DFT (PBEsol) run on Fe3PtPd2 (space group Cmmm) finished: lattice parameter a = 3.786 Å, unit-cell edge length b = 11.34 Å, c = 3.707 Å, crystal density = 12.00 g/cc, mean nearest-neighbor separation = 2.644 Å